Simulation summary

crystal & symmetry & system & functional & remark & result \\
\hline
elementary step *CH$_{2}$NH → *CHNH + *H on tetragonal-phase MoSi$_{2}$(110) with mixed Mo/Si termination & - & - & harmonic transition-state theory on rev-vdW-DF2 & this method missed its lab check on barriers & 200 °C forward rate constant, log10(k/s⁻¹) 7.9; 300 °C forward rate constant, log10(k/s⁻¹) 8.9; 400 °C forward rate constant, log10(k/s⁻¹) 9.6; log10 of the site-normalized backward rate constant in s⁻¹ at unit coverages, 300 °C 6.9; reactive sticking coefficient at 300 °C (log10) 0.0 \\
Cl-covered Si(001)-2×1 & - & reaction P(SiH3)3(g) + Cl* → P(SiH3)2* + SiH3Cl(g) (exchange with a surface group; the two bonds swap partners) at a surface Ge atom next to Si, 2.36 nm² cell & r²SCAN+rVV10 & - & ΔE$_{ZPE}$ of the intrinsic activation barrier (adsorbed state → TS) 0.07 eV; difference in zero-point energy between the transition state and the separated reactants 0.08 eV; ZPE correction to the adsorption energy of the unreacted adsorbed state 0.02 eV; ZPE correction to the reaction energy, separated reactants → separated products 0.04 eV \\
amorphous InGaZnO$_{4}$ & - & O atom (bonded to 1 In and 2 Ga; 3.65 Å from the defect) at an O vacancy holding one H (charge +1; as H on metal; the missing O was bonded to 1 In, 2 Ga and 1 Zn; nearest metals Ga at 1.9 Å, Zn at 2.1 Å, In at 2.3 Å, Ga at 2.5 Å and Ga at 2.9 Å) & HSE06 on r²SCAN geometries & such values missed their lab check; a learned potential made the glass & NQCC C_Q for ¹⁷O 5.14 MHz \\
α-cristobalite SiO2(101) with 4.9 single silanols per nm² & - & reaction O-H* + Cu(acac)2 → O-Cu(acac)* + Hacac (first ligand exchange), 1.63 nm² cell & r²SCAN+rVV10 & - & net charge of the reacting H atom from Bader analysis of the transition state 0.66 e; net charge of the reacting Cu atom from Bader analysis of the transition state 1.27 e \\
baddeleyite-type hafnium oxide & - & Li$_{i}$ center, charge +1, atom: Hf with 7 O at 2.10 to 2.22 Å and 1 Li at 2.60 Å, 2.6 Å from the defect & r²SCAN ΔSCF & such values missed their lab check, which had only other elements; the frozen core may make Hf's shifts 10 to 20% too large & ΔE$_{B}$(Hf 4f) relative to the perfect crystal 0.26 eV; initial-state contribution to the Hf 4f core-level shift relative to the perfect crystal 0.27 eV; final-state term of the Hf 4f CLS (referenced to the defect-free bulk) -0.01 eV \\
amorphous Ru$_{50}$Ta$_{50}$ with one added Ag atom & - & relaxed from the largest voids, mean over sites & r²SCAN & a learned potential made the glass & Bader charge of Ag at its equilibrium site -0.60 e; Ag Bader volume at the local minimum 17.0 Å3; Ag magmom, relaxed site 0.0 Bohr magnetons; shortest Ag–X distance (X = any atom), relaxed geometry 2.62 Å \\
w-Al$_{0.75}$Sc$_{0.25}$N(0001) capacitor (Cr(111) electrodes, shorted, V = 0) & - & 8 cation planes thick, ordered alloy with zigzag chains of the rarer cation, bcc Cr strained to fit the film, abrupt single-domain model & PBEsol with a finer k-mesh on r²SCAN+rVV10 geometries & the same calculation in r2SCAN+rVV10 missed its lab check; the electrode is strained by up to 7.1%; an electrode reconstructed; sensitive to spin; includes any change in the interface's bonding & change in electron barrier height on polarisation reversal (pointing away from the electrode minus towards it) -0.05 eV \\
antiparallel BL PtS$_{2}$ in the AbC AcB → AbC BaC sliding transition & - & under a vertical pressure of 8 GPa, sites lettered from the bottom, anions in capitals & LDA & the same calculation in r2SCAN+rVV10 missed its lab check & shear domain wall width (Frenkel-Kontorova model) 1.63 nm \\
a shorted capacitor of wurtzite AlN (0001) between Co(0001) electrodes & - & 8 cation planes thick, hcp Co strained to fit the film, abrupt single-domain model & RPBE on r²SCAN+rVV10 geometries & not checked against measurements; an electrode reconstructed & internal electric field along the film normal (positive along the polarization) 0.7 MV/cm \\
copper dialuminide (CuAl$_{2}$) & I4/mcm, tetragonal & Sn$_{Cu}$ center & LAK + defect scattering theory & not checked against measurements & Tr(Δρ$_{0}$)/(3c) (c → 0) 2.48 μΩ cm per at.% \\
neutral aqueous hydrolysis of Ga(OH)$_{2}$(H$_{2}$O)–NHGa(OH)$_{2}$(H$_{2}$O) (a cluster mimicking GaN) at the Ga–N bond & - & 3 further explicit waters, in pure water, hydrolysis & ωB97M-V/SMD//B3LYP-D4 & this method missed its lab check; the metal has fewer neighbors than in many solids, so may react far more easily than its film; the metal may hold too few waters; ωB97M-V's barriers on metals are below measured ones; forms with a further bridge, which can be much lower, were left out & in vacuo electronic energy contribution to the free energy of activation at 25 °C 39.8 kJ/mol; continuum solvation contribution to ΔG‡ at 25 °C 23.8 kJ/mol; ΔZPE‡ at 25 °C -5.4 kJ/mol; thermal contribution to the activation enthalpy (excluding zero-point energy) at 25 °C -2.0 kJ/mol; entropic contribution (−TΔS‡) to the Gibbs free energy of activation at 25 °C 4.4 kJ/mol \\
alpha-TeO2 & P41212 & interstitial Al & r²SCAN with HSE06 band edges & a lower state may be missing & ZPL energy for electron capture by the +2 charge state 2.13 eV; lattice relaxation energy for electron capture by the +2 charge state 0.61 eV; mean phonon energy ħω for electron capture at q = +2 62 meV; lower limit of the Huang-Rhys parameter for electron capture at q = +2 9.9; classical barrier for nonradiative electron capture in the +2 charge state 0.94 eV; emission FWHM at 300 K for electron capture in charge state +2 0.50 eV \\
polar orthorhombic (Pca21) HfO2 with Sm on 18.8% of the cation sites and compensating vacancies on 4.69% of the O sites & - & stress-free, one quasi-random Hf26Sm6O61 cell & r²SCAN+rVV10 & not checked against measurements; the polar phase is strongly distorted & direction-averaged optical permittivity 4.60 \\
hydroxylated α-Al$_{2}$O$_{3}$(0001) slab carrying 15.3 bridging OH groups per square nanometer of surface & - & Ti atom (bonded to 4 I, and to 3 O of the surface) of intact adsorbed TiI4, coverage 0.73 per nm² & r²SCAN+rVV10 & - & d$_{min}$(Ti–I) 2.75 Å; longest Ti-I bond distance 2.90 Å; minimum Ti–O bond distance to the substrate 2.14 Å; Ti-O bond length to surface (max) 2.23 Å; height above the topmost non-hydrogen atom of the adsorbate-free surface 1.7 Å \\
IrS$_{2}$⁻ formation by electron attachment to gas-phase IrS$_{3}$ with loss of a neutral sulfur atom & - & - & ωB97M-V//ωB97X-D3(BJ) & not checked against measurements; spin-contaminated & thermochemical threshold at 0 K 0.48 eV \\
Ga–P bond cleavage in Ga(OH)$_{2}$(H$_{2}$O)-PH$_{2}$ (a cluster model of GaP) by OH⁻ in aqueous solution & - & 3 further explicit waters, etchant at 1 mol/L, hydrolysis & LC-ωPBE-D3(BJ)/SMD//B3LYP-D4 & this method missed its lab check; the change with temperature is unreliable; the metal has fewer neighbors than in many solids, so may react far more easily than its film; the metal may hold too few waters; ωB97M-V's barriers on metals are below measured ones & log10(k$_{Eyring}$/s⁻¹) per bond at 80 °C with 1 mol/L etchant -1.0 \\